| compound | case | method | tungsten–hydrogen distance (centre to ligand) [angstrom] | min. W-C distance (centre to ligand) [angstrom] | center-to-ligand d_max(W–C) [angstrom] | θ_min(C–W–C) [degrees] | largest C–W–C bond angle [degrees] | min ∠C-W-H [degrees] |
|---|---|---|---|---|---|---|---|---|
| gaseous WHEt5 | name: pentaethylhydridotungsten | ωB97X-D3(BJ) | 1.683 | 2.123 | 2.172 | 78 | 143 | 69 |